Simulation summary

According to r2SCAN meta-GGA, the 13 O atoms (those within 4 Å of the defect) at an O vacancy holding one H (charge +1; as H on metal; the missing O was bonded to 4 In; nearest metals In at 1.9 Å, In at 2.4 Å, In at 2.4 Å, In at 2.8 Å and Zn at 3.5 Å) in a-In-Zn-O (cation ratio In:Zn = 2:1) (remark: not checked against measurements; a learned potential made the glass; without the cell's charged background, about 0.2 eV higher per unit of positive charge) has an average initial-state O 1s core-level binding energy shift relative to the same atoms in the defect-free structure of 0.11 eV.

According to optB88-vdW//rev-vdW-DF2, SiH4 adsorbed on Si-terminated TaSi2(10-12) precovered with 7.9 Br per nm² (slab area 1.53 × 10⁻¹⁴ cm² per cell) (remark: the layer has a lower arrangement that the search missed; may include a further rebuilding of the surface; a rough estimate, and no saddle; the path's top lies elsewhere) has a penetration energy of the molecule through the preadsorbed layer vs. gas phase of 1.39 eV.